Computed values

## O at the Σ7 (321)[-111] symmetric tilt grain boundary in bcc W, one solute atom per 0.94 nm²
r2SCAN results
remark: this method missed its lab check
impurity segregation energy at the preferred site with respect to an interstitial position in bulk W (negative = exothermic): -3.05 eV